## HgCoC4N4Se4 in I-4
WC results
magnetic moment: 0.21 μB/atom

## Ruddlesden–Popper V2Sr3O7, under 4.5 GPa
LAK results
magnetic moment: 0.17 μB/atom